Simulation summary

Crystal & Symmetry & Case & Functional & Remark & CBM effective mass [m₀] \\
\hline
Ac2HfN2S2 & I4/mmm & - & HSE06 hybrid DFT & - & 0.39 \\
NaSrRhF6 & P312 & (0001) biaxial strain, ε = +2.4% & r2SCAN meta-GGA & doubtful & 5.04 \\
ordered Cd0.6Zn0.4Te & I-4m2 & - & TASK & - & 0.14 \\
Hf2SnS4Se2 & P3m1 & - & rev-vdW-DF2 & - & 0.46 \\
Tl2CdSiS4 & I-42m & - & GLLB-SC & - & 0.43 \\
KFeF6 & R-3 & lattice fixed to that of KOsF6 & DFT (PBEsol) & doubtful & 6.00 \\
Ca2Ga2O5 & Ima2 & +2% biaxial strain in the (001) plane & rSCAN & - & 0.31 \\
HfVO4 & C2/m & +2.4% biaxial (001) strain at constant perpendicular cell length & DFT (PBEsol) & doubtful & 2.59 \\